non-crystalline In–Ga–Zn oxide with [In]:[Ga]:[Zn] = 2:1:3, Zn atom (bonded to 4 O at 1.91 to 2.04 Å), quenched sample no. 5, free of defects; LAK on r2SCAN geometries (remark: such values missed their lab check; a learned potential made the glass); ⁶⁷Zn quadrupolar coupling constant C_Q -19.8 MHz
4H-SiC in P63mc, vacancy on Si's site, 4H polytype, quasi-cubic (k) Si site, charge +2; r2SCAN + T-matrix (remark: not checked against measurements; the defect's scattering is probably a little low; a charged defect's resonance can depend on the cell's size; the change in the bonds probably reaches beyond the atoms calculated; rough, as its electronic state depends on the k-points; a lower structure may have been missed; this charge state may not be the stable one; sensitive to a small gap between the defect's levels); lowest frequency of resonant phonon scattering, identified from phase shifts, sharp or broad 11 THz